[harmonic transition-state theory on optB88-vdW//rev-vdW-DF2] RhCl(PF3)2* + Al(CH3)2* → Al(CH3)2Cl* + Rh(PF3)2* on Rh(100) (remark: the same calculation in rev-vdW-DF2 missed its lab check on barriers; a ligand is bound by another atom than usual): log10(k_rev/s⁻¹) at 300 °C, per site at unit coverages = 10.7